Calculated properties

## am-Ta2O5 with a surface OH concentration of 4.7 per nm², Cl atom (no bond to the surface; accepting 3 H bonds from O) of reacted SiCl4 (split into Cl3Si (on O) and Cl (with no bond to the surface)), surface coverage 0.79 nm⁻²
HSE06 ΔSCF on r2SCAN+rVV10 geometries results
remark: not checked against measurements; one small patch, and a learned potential made the glass; the surface is metastable, as it has a lower form; other products may be lower
Cl 2p3/2 core-level shift (CLS) from the line of Cl bound to Si in gas-phase SiCl4: -5.22 eV

## hydroxylated wurtzite ZnO(10-10), with 3.0 terminal OH, 3.0 bridging OH and 3.0 H2O per nm², Cl atom (in Cl3Zr; bonded to Zr; accepting an H bond from O; one of 3 alike) of the adsorbed product of the step O-H* + ZrCl4 → O-ZrCl3* + HCl, coverage 0.75 per nm²
HSE06 ΔSCF on r2SCAN+rVV10 geometries results
remark: not checked against measurements; the product may have lower forms
Cl 2p3/2 core-level shift (CLS) from the line of Cl bound to Zr in gas-phase ZrCl4: -2.93 eV

## adsorbate-free Ru (0001) facet, Cl atom (bonded to Ta, and to 2 Ru of the surface; one of 2 alike) of intact adsorbed TaCl5, surface coverage 0.99 nm⁻²
RPBE ΔSCF on r2SCAN+rVV10 geometries results
remark: not checked against measurements
ΔE_B(Cl 2p3/2) + Φ(adsorbate-free surface), relative to the average over 5 Cl bonded to Ta in gaseous TaCl5: -2.00 eV

## bare monoclinic HfO2(-111), Cl atom (bonded to Mo; 2.4 Å above the adsorbate-free surface's top heavy atom) of intact adsorbed MoOCl4, coverage 0.76 per nm²
PBEsol ΔSCF on r2SCAN+rVV10 geometries results
remark: not checked against measurements
Cl 2p3/2 core-level shift (CLS) from the line of Cl bound to Mo in gas-phase MoOCl4: -1.55 eV

## clean m-ZrO2(-111), Cl atom (bonded to Mo, and to Zr of the surface; Cl-Mo 2.70 Å, Cl-surface Zr 2.56 Å) of intact adsorbed MoOCl4, surface coverage 0.75 nm⁻²
r2SCAN ΔSCF on r2SCAN+rVV10 geometries results
remark: not checked against measurements; partly dissociated, with a bond stretched by over 18%
Cl 2p3/2 core-level shift (CLS) from the line of Cl bound to Mo in gas-phase MoOCl4: -2.56 eV
initial-state contribution to the Cl 2p3/2 core-level shift relative to Cl bonded to Mo in gas-phase MoOCl4: -1.70 eV
electronic relaxation part of the chlorine 2p3/2 XPS shift, referenced to Cl attached to Mo in MoOCl4 vapour: -0.86 eV

## adsorbate-free Pt (111) facet, Cl atom (bonded to 3 Pt of the surface; one of 2 alike) of reacted Cl2 (split into 2 × Cl (on Pt)), surface coverage 0.94 nm⁻²
PBEsol ΔSCF on r2SCAN+rVV10 geometries results
remark: not checked against measurements; other products may be lower
Cl 2p3/2 XPS BE shift (ref. Cl bonded to Cl in Cl2 gas, adsorbate-free surface WF added): -3.55 eV

## bare (10-10) face of GaN, Cl atom (bonded to Al, and to Ga of the surface) of intact adsorbed AlMe2Cl, surface coverage 1.01 nm⁻²
PBEsol ΔSCF on r2SCAN+rVV10 geometries results
remark: not checked against measurements; at best metastable, as a reacted form is lower
Cl 2p3/2 BE shift from gas-phase Al(CH3)2Cl Cl bonded to Al: -1.00 eV

## hydroxylated hexagonal La2O3(0001), with 10.0 OH per nm², Cl atom (bonded to 2 La of the surface; accepting 3 H bonds from O) of reacted SiMe3Cl (split into C3H9Si (on O) and Cl (on La)), coverage 0.83 per nm²
PBEsol ΔSCF on r2SCAN+rVV10 geometries results
remark: not checked against measurements; one of several forms of this termination; the surface is metastable, as it has a lower form; other products may be lower; a little less sure, as it converged slowly
Cl 2p3/2 binding energy shift relative to Cl bonded to Si in gas-phase trimethylchlorosilane: -3.81 eV

## bare diamond(100), with symmetric dimers (2×1), Cl atom (bonded to Hf, and to C of the surface) of intact adsorbed HfCl4, coverage 0.99 per nm²
PBEsol ΔSCF on r2SCAN+rVV10 geometries results
remark: not checked against measurements; a lower magnetic state wasn't used
Cl 2p3/2 core-level shift (CLS) from the line of Cl bound to Hf in gas-phase HfCl4: -0.36 eV

## adsorbate-free Rh (111) facet, Cl atom (in Cl3MoO; bonded to Mo, and to 2 Rh of the surface) of the adsorbed product of the step MoOCl4 → MoOCl3* + Cl*, surface coverage 1.01 nm⁻²
r2SCAN ΔSCF on r2SCAN+rVV10 geometries results
remark: not checked against measurements; the product may have lower forms
Cl 2p3/2 BE shift (after adding the work function of the surface without adsorbates, reference: Cl attached to Mo in MoOCl4 vapor): -2.10 eV
Cl 2p3/2 BE shift, initial-state part (adsorbate-free surface WF added, reference: Cl bonded to Mo in gas-phase MoOCl4): 0.50 eV
electronic relaxation part of the work-function-corrected chlorine 2p3/2 XPS shift vs. Cl attached to Mo in MoOCl4 vapour (Φ of the adsorbate-free surface added): -2.60 eV

## adsorbate-free Cu (100) facet, Cl atom (bonded to Hf, and to Cu of the surface; one of 4 alike) of intact adsorbed HfCl4, surface coverage 0.99 nm⁻²
RPBE ΔSCF on r2SCAN+rVV10 geometries results
remark: not checked against measurements
Cl 2p3/2 BE shift (after adding the work function of the surface without adsorbates, reference: Cl attached to Hf in HfCl4 vapor): -2.90 eV

## amorphous SiO2 with 4.1 OH per nm², Cl atom (bonded to Mo; accepting 2 H bonds from O; one of 5 alike) of intact adsorbed MoCl5, coverage 0.69 per nm²
HSE06 ΔSCF on r2SCAN+rVV10 geometries results
remark: not checked against measurements; one small patch, and a learned potential made the glass; the surface is metastable, as it has a lower form
Cl 2p3/2 core-level shift (CLS) from the line of Cl bound to H in gas-phase HCl: -2.45 eV